With PBE0, we obtain for monoclinic Cu2SiS3 (+3.6% axial strain in the [001] direction) a volume per atom of 18.1 Å³ per atom.

With DFT-PBEsol, we obtain for MgMnCo4Au2N2 (I4/mmm, #139) a lowest ω_opt(Γ) (< 0 if imaginary) of 67.29 cm-1.